We ran r2SCAN on hexagonal LuNi5 (space group P6/mmm, hexagonal) and found that its modulus of rigidity is 84 GPa and its E is 217 GPa.
When tetragonal Co4FeGa5 (space group P4/mmm, tetragonal) is calculated with r2SCAN, the B_0 is 162 GPa.